Calculated properties

- Ag2HgGeSeS3 (Cm): r2SCAN B0 53 GPa
- Mg4NiO5 (R-3m), temperature: 300: r2SCAN+U (remark: without scattering by spins) largest eigenvalue of κ_lat (r2SCAN+U, phonon BTE, T = 300 K) 28.33 W/(m·K), r2SCAN+U BTE mean phonon thermal conductivity at room temperature neglecting phonon-isotope scattering 26.07 W/(m·K), r2SCAN+U phonon thermal conductivity in the a direction at room temperature from Boltzmann transport theory 28.33 W/(m·K), lattice thermal conductivity along the b axis at room temperature (BTE, r2SCAN+U) 28.33 W/(m·K), lattice thermal conductivity along the c axis at room temperature (BTE, r2SCAN+U) 15.58 W/(m·K)
- MgSeO4 (Imma): G0W0 with spin-orbit coupling calculated E_gap 6.77 eV
- GeNbCl8 (Cmmm): QSGW smallest direct gap from quasiparticle self-consistent GW 3.73 eV